compound, symmetry, theory, result
ScZr2Ru4Ga, R-3m, r²SCAN, absolute value of eQV_zz/h at the zirconium nucleus 3.21 MHz; frequency of the uppermost Zr NQR line 0.964 MHz; Ga-site V_zz -1.42 ×10²¹ V/m²; EFG asymmetry parameter η at the Ga site 0.00; absolute value of eQV_zz/h at the gallium nucleus 5.88 MHz; frequency of the uppermost Ga NQR line 2.94 MHz
Zn4MnOS4, Cm, r²SCAN, absolute value of eQV_zz/h at the oxygen nucleus 2.15 MHz; frequency of the uppermost O NQR line 0.616 MHz
La2Au2Ga, P4/mbm, r²SCAN, absolute value of eQV_zz/h at the gallium nucleus 8.34 MHz; frequency of the uppermost Ga NQR line 4.17 MHz
Cs2RbSn2I7, I4/mmm, r2SCAN+rVV10, absolute value of eQV_zz/h at the rubidium nucleus 1.55 MHz; frequency of the uppermost Rb NQR line 0.775 MHz; Sn-site V_zz -0.68 ×10²¹ V/m²; EFG asymmetry parameter η at the Sn site 0.00
HfZrZn3, Cmcm, r²SCAN, absolute value of eQV_zz/h at the zirconium nucleus 49.0 MHz; frequency of the uppermost Zr NQR line 14.6 MHz
CaScS2F, P4/nmm, r²SCAN, absolute value of eQV_zz/h at the scandium nucleus 29.3 MHz; frequency of the uppermost Sc NQR line 6.27 MHz; F-site V_zz 1.71 ×10²¹ V/m²; EFG asymmetry parameter η at the F site 0.00
V6PdGa, Pm-3, r²SCAN, absolute value of eQV_zz/h at the palladium nucleus 12.8 MHz; frequency of the uppermost Pd NQR line 3.84 MHz; Ga-site V_zz 0.28 ×10²¹ V/m²; EFG asymmetry parameter η at the Ga site 0.00; absolute value of eQV_zz/h at the gallium nucleus 1.18 MHz; frequency of the uppermost Ga NQR line 0.589 MHz
BaMg2CoH8, P-3m1, r²SCAN, absolute value of eQV_zz/h at the magnesium nucleus 4.88 MHz; frequency of the uppermost Mg NQR line 1.46 MHz; Co-site V_zz -2.26 ×10²¹ V/m²; EFG asymmetry parameter η at the Co site 0.00; absolute value of eQV_zz/h at the cobalt nucleus 22.9 MHz; frequency of the uppermost Co NQR line 4.91 MHz
CoAl2, I4/mmm, r²SCAN, absolute value of eQV_zz/h at the aluminum nucleus 2.72 MHz; frequency of the uppermost Al NQR line 0.817 MHz
Na2CuAlP2, Ibam, r²SCAN, absolute value of eQV_zz/h at the copper nucleus 2.82 MHz; frequency of the uppermost Cu NQR line 1.52 MHz; Al-site V_zz -0.148 ×10²¹ V/m²; EFG asymmetry parameter η at the Al site 0.53; absolute value of eQV_zz/h at the aluminum nucleus 0.526 MHz; frequency of the uppermost Al NQR line 0.150 MHz
TaPt6Al, P4/mmm, r²SCAN, absolute value of eQV_zz/h at the aluminum nucleus 0.566 MHz; frequency of the uppermost Al NQR line 0.170 MHz
Ba2Mg6Al, C2/m, r²SCAN, absolute value of eQV_zz/h at the aluminum nucleus 6.17 MHz; frequency of the uppermost Al NQR line 1.78 MHz
Ca(NH2SO3)2·4H2O, C2/c, r2SCAN+rVV10, absolute value of eQV_zz/h at the nitrogen nucleus 4.77 MHz; frequency of the uppermost N NQR line 4.10 MHz; S-site V_zz 0.83 ×10²¹ V/m²; EFG asymmetry parameter η at the S site 0.90; absolute value of eQV_zz/h at the sulfur nucleus 1.39 MHz; frequency of the uppermost S NQR line 0.780 MHz
La8Zn2Al, C2/m, r²SCAN, absolute value of eQV_zz/h at the aluminum nucleus 5.14 MHz; frequency of the uppermost Al NQR line 1.46 MHz
Hf2PdGa2, P4/mbm, r²SCAN, absolute value of eQV_zz/h at the palladium nucleus 55.7 MHz; frequency of the uppermost Pd NQR line 16.7 MHz; Ga-site V_zz -4.34 ×10²¹ V/m²; EFG asymmetry parameter η at the Ga site 0.45; absolute value of eQV_zz/h at the gallium nucleus 17.9 MHz; frequency of the uppermost Ga NQR line 9.27 MHz
Ba3InGa2O8, C2/m, r²SCAN, absolute value of eQV_zz/h at the gallium nucleus 11.2 MHz; frequency of the uppermost Ga NQR line 5.67 MHz
CuInZrSe2S, Cmcm, r²SCAN, absolute value of eQV_zz/h at the indium nucleus 20.1 MHz; frequency of the uppermost In NQR line 3.29 MHz; Zr-site V_zz -2.26 ×10²¹ V/m²; EFG asymmetry parameter η at the Zr site 0.38; absolute value of eQV_zz/h at the zirconium nucleus 9.63 MHz; frequency of the uppermost Zr NQR line 2.81 MHz
CaPd2In5, Immm, r²SCAN, absolute value of eQV_zz/h at the palladium nucleus 30.4 MHz; frequency of the uppermost Pd NQR line 8.77 MHz
La2Ir2Al, Cmce, r²SCAN, absolute value of eQV_zz/h at the aluminum nucleus 14.9 MHz; frequency of the uppermost Al NQR line 4.27 MHz
Ca2SnSbN, P4/mmm, r²SCAN, absolute value of eQV_zz/h at the nitrogen nucleus 3.37 MHz; frequency of the uppermost N NQR line 2.53 MHz
RbNbS6, Cc, r2SCAN+rVV10, absolute value of eQV_zz/h at the niobium nucleus 28.8 MHz; frequency of the uppermost Nb NQR line 4.61 MHz
C14H14INO, P21, r2SCAN+rVV10, absolute value of eQV_zz/h at the nitrogen nucleus 2.90 MHz; frequency of the uppermost N NQR line 2.45 MHz; I-site V_zz 107 ×10²¹ V/m²; EFG asymmetry parameter η at the I site 0.05; absolute value of eQV_zz/h at the iodine nucleus 1774 MHz; frequency of the uppermost I NQR line 532 MHz
NaInI2, R3m, r2SCAN+rVV10, absolute value of eQV_zz/h at the indium nucleus 45.6 MHz; frequency of the uppermost In NQR line 7.60 MHz
CsZr2(AsO4)3, R-3c, r²SCAN, absolute value of eQV_zz/h at the zirconium nucleus 11.3 MHz; frequency of the uppermost Zr NQR line 3.40 MHz; As-site V_zz -1.93 ×10²¹ V/m²; EFG asymmetry parameter η at the As site 0.20; absolute value of eQV_zz/h at the arsenic nucleus 14.5 MHz; frequency of the uppermost As NQR line 7.29 MHz
Mg2MnNi3, P63/mmc, r²SCAN, absolute value of eQV_zz/h at the manganese nucleus 44.9 MHz; frequency of the uppermost Mn NQR line 13.5 MHz; Ni-site V_zz -2.88 ×10²¹ V/m²; EFG asymmetry parameter η at the Ni site 0.20; absolute value of eQV_zz/h at the nickel nucleus 11.3 MHz; frequency of the uppermost Ni NQR line 5.67 MHz
ThCr2Si2-type LaCo2P2, I4/mmm, r²SCAN, absolute value of eQV_zz/h at the cobalt nucleus 13.7 MHz; frequency of the uppermost Co NQR line 2.94 MHz; P-site V_zz 1.79 ×10²¹ V/m²; EFG asymmetry parameter η at the P site 0.00
Pd3In2Sb2, P21/c, r²SCAN, absolute value of eQV_zz/h at the antimony nucleus 272 MHz; frequency of the uppermost Sb NQR line 81.3 MHz
Cs2ScBr5, I4mm, r2SCAN+rVV10, absolute value of eQV_zz/h at the scandium nucleus 17.3 MHz; frequency of the uppermost Sc NQR line 3.72 MHz
CuS2, Pa-3, r2SCAN+rVV10, absolute value of eQV_zz/h at the sulfur nucleus 29.8 MHz; frequency of the uppermost S NQR line 14.9 MHz
CaNbO4, P-1, r²SCAN, absolute value of eQV_zz/h at the niobium nucleus 47.2 MHz; frequency of the uppermost Nb NQR line 7.80 MHz
ScGaTe2, R-3m, r2SCAN+rVV10, absolute value of eQV_zz/h at the gallium nucleus 1.57 MHz; frequency of the uppermost Ga NQR line 0.785 MHz; Te-site V_zz 4.65 ×10²¹ V/m²; EFG asymmetry parameter η at the Te site 0.00
InTi3S6, R-3, r²SCAN, absolute value of eQV_zz/h at the sulfur nucleus 1.87 MHz; frequency of the uppermost S NQR line 0.941 MHz